Computed values

Formula  Symmetry  Case  Method  Remark  θD^el [K]
MoWAl₁₀  P312, no. 149  1/1 SL  EAM (force field)  -  279.9
TiRhCu  Cmcm, no. 63  -  SevenNet-0 (machine-learned potential)  doubtful: it relaxed to a cell whose proportions differ from the given one's by over 8%  246.4
W2IrPt5  Amm2  -  PET-OMat-S (machine-learned potential)  -  293.8
CuAgP₂N₄  I4̄, no. 82  1/1 SL  PET-OMat-S+D3(BJ) (machine-learned potential)  -  556.7